Formula; Symmetry; System; Functional; Remark; Result
LaPtGe3; P2/m; (100) surface, 12.7 Å film; rev-vdW-DF2; -; density of states within about 0.2 eV of the Fermi level 0.424 states/eV per atom
Li2Pb2S3; C2/m, no. 12; -; WC; -; formation energy -0.86 eV/atom
RbNbS3(010) surface; Cmc2_1, no. 36; thickness t = 12.1 Å; AM05; doubtful: it includes the strain energy of another functional's geometry; surface energy 0.11 J/m2
CaCuTeF; P4/nmm, no. 129; -; r²SCAN; doubtful; hole mass (harmonic mean over directions) 0.536 m_e
Nb2TiMoC4; I-4m2, no. 119; -; HSE06; doubtful: it includes the strain energy of another functional's geometry; formation energy -0.58 eV/atom
antifluorite Mg2C; -; tungsten substitutional on magnesium, 1/32 substitution; LDA; doubtful: the moment doesn't fit the electron count, so bands are partly filled on this k-mesh; "calculated widest gap near the Fermi level 0.836 eV; calculated gap between filled and empty levels 0.000 eV"
VSe2; P-6m2, no. 187; nanosheet, 4-layer slab; r2SCAN+D3(BJ); -; "mean distance to the nearest neighbour 2.488 Å; height between the outermost atoms 22.21 Å; mean spacing of the layers 6.348 Å"
Ca3Pt2In3; P31m; -; mBEEF; -; density of states within about 0.4 eV of the Fermi level 0.523 states/eV per atom
ordered Si0.5Ge0.1Sn0.4; I-4m2, no. 119; -; HSE06; -; "calculated widest gap near the Fermi level 0.784 eV; calculated gap between filled and empty levels 0.784 eV"
InGeTe3(010) surface; P2_1/m, no. 11; thickness t = 6.4 Å; r²SCAN; -; surface energy 0.31 J/m2
wurtzite-derived CdGeN2; -; -; r2SCAN+SOC; doubtful: it includes the strain energy of another functional's geometry; formation energy -0.10 eV/atom
HfSb2(101) surface; I4/mcm, no. 140; thickness t = 4.5 Å; optPBE-vdW; doubtful: it includes the strain energy of another functional's geometry; surface energy 0.96 J/m2
Au3Ag7In2; P3m1, no. 156; neutral indium monovacancy (next to 3 Ag, 3 Au and 6 In), 48-atom supercell; r²SCAN; -; "mean outward shift of the defect site's first shell of neighbours -0.004 Å; largest shift of a host atom 0.744 Å"
Ti2PtNi2; P4/mbm; -; PET-OMat-S (machine-learned potential); -; formation energy -0.64 eV/atom
AuAgSb; F-43m, no. 216; -; r²SCAN; -; formation energy -0.01 eV/atom
Sc3RuCo2Sn3(10-10) surface; P-62m, no. 189; thickness t = 12.8 Å; BEEF-vdW; -; "density of states within about 0.2 eV of the Fermi level 0.685 states/eV per atom; spin polarisation near the Fermi level 2.98 %; largest spin moment on one atom 0.430 μB"
V3RuRh4; Amm2, no. 38; manganese substitutional on vanadium (site 1 of 3), 1/12 substitution; r²SCAN; doubtful: the cells may be in different spin or electronic states, so their differences needn't come from the stated change; "density of states within about 0.4 eV of the Fermi level 0.813 states/eV per atom; net spin moment of the cell 9.679 μB"
Li4BaBi2; R-3m; -; HSE12; -; "calculated smallest direct gap 1.385 eV; hole mass (harmonic mean over directions) 0.239 m_e"
TaIrSi; Pnma, no. 62; hafnium substitutional on tantalum, 1/8 substitution; PET-MAD-S 1.6 (machine-learned potential); -; substitution energy -0.93 eV
6R-TaS2; -; iron substitutional on tantalum (site 1 of 2), 1/8 substitution; LDA; doubtful: it includes the strain energy of another functional's geometry; substitution energy 1.87 eV
Sc2SbBi; P6_3/mmc, no. 194; phosphorus substitutional on antimony, 12.5% P doping; r²SCAN; -; "lattice constant a 4.183 Å; lattice constant c 13.74 Å; mean distance from the doped site to its 6 nearest neighbours 2.762 Å; change in volume per atom -1.802 %"
ZnSnPSb(010) surface; Cc, no. 9; thickness t = 12.7 Å; HSE06; -; surface energy 0.58 J/m2
A15 Ti3Ir; -; niobium substitutional on titanium, 1/24 substitution; PBEsol; -; substitution energy 0.07 eV
TiNi2Te3; P2_1/m, no. 11; -; r2SCAN+D3(BJ); -; density of states within about 0.4 eV of the Fermi level 0.765 states/eV per atom